DFT results

ZrTiWS7 (P-1); r2SCAN+rVV10; total magnetic moment per atom: 0.0 μB/atom